Simulation summary

Q: What does r2SCAN on r2SCAN+rVV10 geometries give for arsenic-doped 2H-MoTe2 (P63/mmc) at a doping level of 5.4×10²⁰ atoms/cm³ (2.08% Te-site substitution) (non-SOC calculation, bulk layered phase, ordered array of charge-neutral dopants, undoped lattice constants from r2SCAN+rVV10) (remark: not checked against measurements)?
A: The E_VBM − E_F (pristine host, rigid bands, equal hole concentration) is 0.139 eV and the D(E_F) for rigid bands of the pure host at matched hole density is 8.1e+21 per eV per cm³.

Task: estimate the r²SCAN result for 1.5×10²¹ cm⁻³ Ga-doped Si3Ge (P-4m2 host, Si-site dopant fraction 4.17%) (ordered alloy, periodic array of neutral dopants, site beside 2 Si and 2 Ge, at the undoped r2SCAN lattice, site symmetry mm2, no spin-orbit coupling) (remark: not checked against measurements; another form is close in energy, and other methods may prefer it).
Answer: E_V − E_F (undoped host with the same number of holes in jellium) 0.428 eV